First-principles data

Calculations on SiC (P-6m2) with evGW0@r2SCAN yield a calculated smallest direct gap of 2.856 eV. In the lab, SiC (3C, F-43m) shows a smallest direct gap of 6.0 eV (298 K).
Calculations on Sr2AgSb (R-3m) with mBJ yield a calculated smallest direct gap of 0.525 eV.
Calculations on zinc-blende ZnS (F-43m) with HSE06+BSE yield a refractive index at 589 nm with excitons of 2.546. Experimentally, ZnS (F-43m) has a refractive index of 2.3 (zincblende).
With r²SCAN, we obtain for Lu2Sc4Bi3Te3 (C2/m) a formation energy of -1.09 eV/atom.
Calculations on MnFe2Co (I4/mmm) with RPA@PBEsol (remark: doubtful: it includes the strain energy of another functional's geometry) yield a formation energy of 0.08 eV/atom.
With GGA-PBEsol, we obtain for MgGeZn2S4 (Pmm2) a formation energy of -0.67 eV/atom.
Calculations on GeZr2TiO8 (Cmm2) (at the lattice parameters of HfZr2TiO8) with B3PW91 yield a calculated band gap of 3.95 eV.
With GGA-PBEsol, we obtain for CdMg3O4 (R-3m) a lowest optical phonon at the zone centre (negative if imaginary) of 107.4 cm⁻¹, a mean electronic relative permittivity of 3.970, a long-wavelength refractive index (mean over directions) of 1.992 and a birefringence (extraordinary less ordinary index) of 0.008.